Calculated properties

An In atom (neighbours O at 2.02, 2.08, 2.29 and 2.53 Å; nearest metal Zn at 3.23 Å; 2.04 Å from the defect) with the most spin in its sphere at an O vacancy (charge +1; the missing O was bonded to 2 In and 1 Zn; nearest metals In at 2.0 Å, In at 2.1 Å, Zn at 2.1 Å, Ga at 2.9 Å and Zn at 3.4 Å) in InGaZnO4 quenched into the amorphous state at 3 K ps⁻¹ was studied in LAK on r2SCAN geometries (remark: not checked against measurements; a learned potential made the glass; the isotropic part lacks core polarization; this form is never the stable one in HSE06), where its isotropic ¹¹⁵In hyperfine coupling equals 3253 MHz, its principal ¹¹⁵In hyperfine value (smallest in size) equals 3184 MHz, its principal ¹¹⁵In hyperfine value (middle in size) equals 3188 MHz and its principal ¹¹⁵In hyperfine value (largest in size) equals 3387 MHz.
An In atom (neighbours O at 2.13, 2.19, 2.20 and 2.37 Å; nearest metal Ga at 3.13 Å; 2.01 Å from the defect) with the most spin in its sphere at an O vacancy (charge +1; the missing O was bonded to 2 In and 1 Ga; nearest metals In at 2.0 Å, Ga at 3.1 Å, In at 3.1 Å, Ga at 3.2 Å and Ga at 3.2 Å) in a-In-Ga-O (cation ratio In:Ga = 1:1) was studied in DFT (r2SCAN) (remark: not checked against measurements; a learned potential made the glass; this method's Ga and In couplings were 30 to 70% too small in two measured radicals; the isotropic part lacks core polarization; this form is never the stable one in HSE06), where its isotropic ¹¹⁵In hyperfine coupling equals 7640 MHz, its principal ¹¹⁵In hyperfine value (smallest in size) equals 7544 MHz, its principal ¹¹⁵In hyperfine value (middle in size) equals 7551 MHz and its principal ¹¹⁵In hyperfine value (largest in size) equals 7826 MHz.